Simulation summary

bixbyite In2O3 (Ia-3), Sc on In's site, C2-symmetric In site, charge +2 | PBEsol | Sc–O distance to the 2 nearest O neighbors 2.08 Å | Sc–O stretching force constant for the 2 nearest O neighbors 5.7 eV/Å² | Sc–O distance (3rd to 4th nearest O atoms) 2.09 Å | Sc–O bond-stretching force constant k (3rd–4th closest O atoms) 6.2 eV/Å² | interatomic distance r between Sc and its 5th–6th closest O atoms 2.10 Å | bond-stretching force constant k between Sc and its 5th through 6th closest O atoms 3.9 eV/Å²